An O atom (bonded to 1 In, 1 Ga and 1 Zn; 2.80 Å from the defect) at an O vacancy with one H 4.2 Å away (charge -1; as H on metal; the missing O was bonded to 1 In and 3 Zn; the metals nearest to the vacant site are Ga at 1.5 Å, In at 1.8 Å, Zn at 2.5 Å, Zn at 2.6 Å and Zn at 3.3 Å) in amorphous In-Ga-Zn oxide (In:Ga:Zn = 1:1:4) was studied in LAK on r²SCAN geometries (remark: such values missed their lab check; a learned potential made the glass; metals trap two of the electrons, and in HSE06 such forms are almost never as stable as charge +1), where its ¹⁷O QCC (C_Q) equals 4.73 MHz.
An O atom (of a hydroxyl; neighbours Zn at 2.06 Å (which has 4 O), Zn at 2.14 Å (5 O), Zn at 2.15 Å (4 O); H at 0.976 Å; 0.98 Å from the defect) at interstitial H (charge -1; as a hydroxyl; nearest metals Zn at 2.4 Å, Zn at 2.5 Å, Zn at 2.7 Å, Zn at 2.8 Å and In at 2.8 Å) in amorphous indium zinc oxide with an atomic In:Zn ratio of 1:5 was studied in LAK on r²SCAN geometries (remark: such values missed their lab check; a learned potential made the glass; it may ionize in a larger cell; metals trap two of the electrons, and in HSE06 such forms are almost never as stable as charge +1; includes a lasting rearrangement of the glass), where its ¹⁷O QCC (C_Q) equals -6.28 MHz and its electric field gradient asymmetry parameter equals 0.43.